Formula	Space group	System	Functional	In nearest-neighbour distance at the dislocation core (q = 0) [Å]	Löwdin atomic charge of In at the dislocation core (defect charge state 0) [e]	Distance from the dislocation core center to the most stable site, q = 0 [Å]	Percentage excess in Voronoi volume, in the pristine core, at its preferred site in charge state 0 [%]
GaN	P6₃mc	indium on the gallium sublattice at a threading edge dislocation with b = 1/3⟨11-20⟩, Burgers vector 1/3⟨11-20⟩, line along [0001], glide plane (1-100), core structure: 8 ring, one defect per 10.4 Å of line	r2SCAN	2.19	1.02	2.4	10.4